VTiGe (#129) was studied in r²SCAN, where its lattice constant a equals 3.572 Å and its lattice constant c equals 7.034 Å.
Within MACE-MPA-0 (machine-learned potential), a (110) slab of ZnPt₃V₂ (#123) (5.8 Å thin film) is found to have a surface energy of 2.06 J/m2.
A neutral Co vacancy (7-fold site) in Co₅Nb₄Sb₅ (#82) (periodic cell with 28 atoms) was studied in r²SCAN, where its mean outward shift of the defect site's first shell of neighbours equals -0.049 Å and its largest shift of a host atom equals 0.088 Å.
Within r2SCAN+SOC, a (101̄0) slab of SnLiS₂ (#166) (8.7 Å thin film) is found to have an ionization potential of 5.15 eV.
Within r²SCAN, a Nb-for-Hf substitution in Bi₂Pt₂HfMg (#43) (site fraction 1/4) is found to have a lattice constant a of 9.142 Å, a lattice constant b of 9.138 Å, a lattice constant c of 13.02 Å, a mean distance from the doped site to its 4 nearest neighbours of 2.696 Å and a change in volume per atom of -0.242 %.
A neutral In vacancy (site 2 of 2) in Ti12PtIn3 (P4/mmm) (32-atom cell, from the pure elements) was studied in MS-PBEl (remark: doubtful: it includes the strain energy of another functional's geometry), where its formation energy equals 3.69 eV.
A (112̄0) slab of CrMoC (#156) (4.4 Å thin film) was studied in r²SCAN, where its surface energy equals 3.15 J/m2.
Within HSE, Pd₃PtMg₂ (#65) (remark: doubtful: it includes the strain energy of another functional's geometry) is found to have a formation energy of -0.72 eV/atom.
Sr2Pt4NiGe3 (P-4m2) was studied in GGA-PBEsol, where its elastic constant C33 equals 167.8 GPa, its elastic constant C44 equals 40.41 GPa and its Poisson's ratio (Hill average) equals 0.409.
Within HSE, a Nb-for-vanadium substitution (next to 2 Ru and 6 V) in RuV₈ (#139) (site fraction 1/24) (remark: doubtful: the cells may differ in a second way, such as a distortion that only some of them made, so their differences needn't come from the stated change) is found to have a density of states within about 0.4 eV of the Fermi level of 0.829 states/eV per atom.
A neutral In vacancy (site 4 of 4) in In₄NAs₃ (#4) (32-atom cell, μi = μi(pure element)) was studied in MACE-MPA-0 (machine-learned potential), where its formation energy equals 1.05 eV.
A (101̄0) slab of Al₆CoGe₂ (#189) (5.7 Å thin film) was studied in r2SCAN+rVV10 (remark: doubtful: it includes the strain energy of another functional's geometry), where its surface energy equals 0.96 J/m2.
A W-for-Mo substitution in beta-Mn-type Al₂Mo₃C (site fraction 1/12) was studied in PET-OMat-S (machine-learned potential), where its substitution energy equals 0.24 eV.
A (010) slab of NiPdTe (#62) (5.6 Å thin film) was studied in HSE (remark: doubtful: it includes the strain energy of another functional's geometry), where its surface energy equals 0.87 J/m2.
Within LDA, a neutral Se-on-Sn antisite defect (site 2 of 2) in Sn₂TaS₃Se₃ (#156) (periodic cell with 36 atoms) is found to have a density of states within about 0.4 eV of the Fermi level of 0.246 states/eV per atom.
Within HSE, a (112̄0) slab of Zn₃Cd₂S₂Te₃ (#160) (4.2 Å thin film) is found to have an electron affinity of 3.04 eV.